Formula; Space group; System; Theory; Remark; Result
gaseous Zr(NH2)2(NMe2)2; -; name: diamidobis(dimethylamido)zirconium; ωB97X-D3(BJ); -; "shortest Zr-N distance (center to ligand) 2.039 Å; longest Zr-N distance (center to ligand) 2.060 Å; smallest N-Zr-N angle 107 degrees; largest N-Zr-N angle 112 degrees"
zirconium nitride (ZrN); No. 225; pure shear stress on the (111) plane in the [11-2] direction; r²SCAN; past the first instability in r2SCAN; "shortest Zr-N distance (among the unstrained crystal's neighbours, at the highest stress) 2.06 Å; longest Zr-N distance (among the unstrained crystal's neighbours, at the highest stress) 2.70 Å"